Simulation summary

CaMg₂Bi₂(0001) (P3̄m1)/Rb₂PtCl₆(111) (Fm3̄m) interface; r2SCAN+rVV10 with HSE06 band edges; valence-band offset (CaMg₂Bi₂ minus Rb₂PtCl₆): 2.73 eV; conduction-band offset (CaMg₂Bi₂ minus Rb₂PtCl₆): 0.290 eV
Ir(111)/bixbyite-structured Sc₂O₃(110) stack; r2SCAN+rVV10; equilibrium interface separation deq: 1.97 angstrom
junction between LaAlₓY₁₋ₓO₃ (x = 0.5) and Ba₀.₅Ca₀.₅Zr₀.₂₅Hf₀.₇₅O₃ (substrate: SrZr₀.₇₅Sn₀.₂₅O₃(001)); a dielectric-dependent hybrid with spin–orbit coupling; valence-band offset (LaAl₀.₅Y₀.₅O₃ minus Ba₀.₅Ca₀.₅Zr₀.₂₅Hf₀.₇₅O₃): 0.599 eV; computed energy gap of LaAl₀.₅Y₀.₅O₃: 6.58 eV; computed energy gap of Ba₀.₅Ca₀.₅Zr₀.₂₅Hf₀.₇₅O₃: 5.91 eV
Ta₂N(0001) (P3̄1m) grown on InSe(0001) (P6₃/mmc); r2SCAN+rVV10; closest atomic contact across the interface: 2.53 angstrom; interface dipole Δ: -0.264 eV
AlAs0.6875P0.3125/In0.375Ga0.625P on In0.3125Al0.6875P(001); HSE06 with spin–orbit coupling; conduction-band offset (In₀.₃₇₅Ga₀.₆₂₅P minus AlAs₀.₆₈₇₅P₀.₃₁₂₅): 0.278 eV; valence-band offset (AlAs₀.₆₈₇₅P₀.₃₁₂₅ minus In₀.₃₇₅Ga₀.₆₂₅P): -0.219 eV; computed energy gap of AlAs₀.₆₈₇₅P₀.₃₁₂₅: 2.01 eV; computed energy gap of In₀.₃₇₅Ga₀.₆₂₅P: 2.06 eV
ThNi₂(101̄0) (P6/mmm) grown on GeO₂(100) (P4₂/mnm); r2SCAN+rVV10 (remark: this method failed a lab check: work of separation); interfacial work of separation: 2.15 J/m2
I41/amd Sn(100) on Pm-3m SrTl(110); r2SCAN+rVV10; interfacial work of separation: 1.24 J/m2; closest atomic contact across the interface: 3.26 angstrom; CPD: 1.02 eV
tetragonal PbAu₂Ca₂ [P4/mbm], (111) slab; r2SCAN meta-GGA; work function φ: 3.4 eV